First-principles data

With HSE06 hybrid DFT, we obtain for Ca and Zr co-doped wurtzite AlN (8.33% and 8.33% of cation sites, respectively) (stress-free, one quasi-random Al40Ca4Zr4N48 cell) (remark: the same calculation in r2SCAN+rVV10 missed its lab check) an optical permittivity perpendicular to c of 4.52 and an optical permittivity along c of 4.72.
Calculations on Bi substituting for C in 3C-SiC [F4̄3m, no. 216] with HSE06 hybrid DFT (remark: spin-orbit coupling matters here, and is left out; a charge may not be stable; this method missed its lab check) yield a transition level above valence band (+2/+1) of 0.06 eV and a transition level below conduction band (+2/+1) of 2.16 eV.
Calculations on an O atom (bonded to 1 Ga and 2 Zn at 1.85 to 2.04 Å) in Ga-Zn-O in the amorphous phase (Ga:Zn at. ratio 1:1) (defect-free, quenched sample 2) with r2SCAN meta-GGA (remark: such values missed their lab check; a learned potential made the glass) yield a quadrupole coupling C_Q of ¹⁷O of 4.24 MHz and a field-gradient asymmetry η of 0.88.
With PBE0-D3(BJ) on r2SCAN+rVV10 geometries, we obtain for the reaction Si-O + NH3 → Si-NH2 + H-O of one molecule with one Si-O bond in vitreous Al₂SiO₅ (at one 1.57 Å bond picked as typical, with the attacked Si bonded to 4 O, and the leaving O to 1 Si and 1 Al at an angle of 162° to the bond) (remark: the same calculation in r2SCAN+rVV10 missed its lab check on reaction energies; a learned potential made the glass; other bonds change too; the search is unsure in glasses with a metal; the attacked bond doesn't fully break) a reaction energy (from the free gas and the empty glass, negative if favourable) of 0.81 eV.